DFT results

DFT (PBEsol) predicts that Mn on C's site in 4H-SiC (P63mc) (4H polytype, quasi-cubic (k) C site, charge +1, 2 unpaired electrons, Mn relaxed off the site, like an interstitial beside a vacancy) (remark: from a small supercell, whose images affect the defect strongly) has a distance from Mn to Si (the 3 nearest Si among the neighbors of Mn and of its starting site) of 2.14 Å, a stretching force constant between Mn and Si (the 3 nearest Si among the neighbors of Mn and of its starting site) of 13.9 eV/Å², a distance from Mn to C (the nearest C among the neighbors of Mn and of its starting site) of 2.22 Å, a stretching force constant between Mn and C (the nearest C among the neighbors of Mn and of its starting site) of 4.0 eV/Å², a distance from Mn to C (the 2nd to 3rd nearest C among the neighbors of Mn and of its starting site) of 2.26 Å and a stretching force constant between Mn and C (the 2nd to 3rd nearest C among the neighbors of Mn and of its starting site) of 2.8 eV/Å².